{"formula": "AlN", "sg": "P63mc", "case": "V on Al's site at the threading screw (c-type) dislocation, Burgers vector [0001], line along [0001], lowest core structure found, one defect per 10.0 Å of line", "xc": "r²SCAN", "shortest interatomic distance to V at the core in charge state 0 [Å]": 1.96, "Löwdin charge on V at the dislocation core in charge state 0 [e]": 1.32, "Hirshfeld μ(V), core site, charge state 0 [μ_B]": 1.85, "distance from the dislocation core center to the most stable site, q = 0 [Å]": 1.9, "excess Voronoi volume of its most stable site in the clean dislocation core, for charge state 0 [%]": 18.8}